When a surface O atom (bonded to 2 Ti, and to Hf of the adsorbate; 1.1 Å below the adsorbate-free surface's top heavy atom) beside intact adsorbed HfCl4 on hydroxylated anatase TiO2(001), with 4.7 terminal OH per nm² (coverage 0.78 per nm²) is calculated with r2SCAN+rVV10 (remark: the real surface's full reconstruction is left out), the shortest bond length O-Ti is 1.89 Å, the longest bond length O-Ti is 2.12 Å and the bond length O-Hf (to the adsorbate) is 2.10 Å.